NH on α-cristobalite SiO₂(101) with 4.9 single silanols per nm², molecularly adsorbed at 0.61 per nm² by ωB97M-V//r2SCAN+rVV10 (remark: the same calculation in r2SCAN+rVV10 missed its lab check; at best metastable, as a reacted form is lower in r2SCAN+rVV10) => Ead (negative values indicate attraction to the surface) -0.33 eV
Ru(EtCp)2 adsorbed on fluorinated monoclinic ZrO2(-111), with 18.0 F per nm², molecularly adsorbed at 0.75 per nm² by r2SCAN+rVV10 (remark: not checked against measurements; the surface is metastable, as it has a lower form) => Ead (negative values indicate attraction to the surface) -0.78 eV